TaMnAl2 (#123) by HSEsol (remark: doubtful: it relaxed to a cell whose proportions differ from the given one's by over 8%) → computed electronic band gap 0.00 eV
NbSn2PtTe7Se (#6), -0.75% uniaxial strain along [001] by MS1 → computed electronic band gap 0.00 eV
AuNi2InSn4 (#164), -0.5% biaxial strain in the (11-20) plane by optB88-vdW → computed electronic band gap 0.00 eV
SO2 (Aea2), at 2 GPa by DD-PBE0 → computed electronic band gap 6.04 eV